1. VPt$_{2}$Al$_{3}$ in No. 12: PET-OMat, harmonic, on a structure that the potential relaxed and DFT didn't frequency of the softest zone-centre optic mode with a machine-learning interatomic potential (negative when imaginary) 88 cm-1, highest Γ-point phonon frequency without LO-TO splitting (machine-learning potential) 363 cm-1, lowest phonon frequency at cell-doubling wavevectors from a machine-learning potential (negative if imaginary) 66 cm-1, wavenumber of the largest imaginary mode from a machine-learned force field (written as negative, 0 if absent) 0 cm-1, phonon ω$_{max}$ (MLIP) 389 cm-1, ⟨ω$_{ph}$⟩ (ML potential) 202 cm-1